Simulation summary

HSE06 hybrid DFT predicts that Y16Mo15O48Te in P-1 (remark: the magnetic order is undecided) has a magnetic moment of 0.03 μB per atom.